Calculated properties

Within DFT-HSE06, Sc$_{2}$SnN (#166) (remark: doubtful: it includes the strain energy of another functional's geometry) is found to have a formation energy of -1.36 eV per atom.
Within DFT-r2SCAN, the (10-11) surface of Y2Ga3Al3 (R-3m) (10.4 Å film) is found to have a mean distance to the nearest neighbour of 2.801 Å, a distance between the film's outermost nuclei of 9.104 Å and a shortest distance between two atoms of 2.704 Å.
Ti$_{4}$W$_{4}$Co$_{4}$Ni$_{3}$Pt (#71) was studied in DFT-r2SCAN, where its formation energy equals -0.07 eV per atom.
a Sn$_{5}$STe$_{4}$(11$\bar{2}$0) slab (#166) (8.8 Å film) was studied in DFT-PBEsol, where its surface energy equals 0.31 J/m².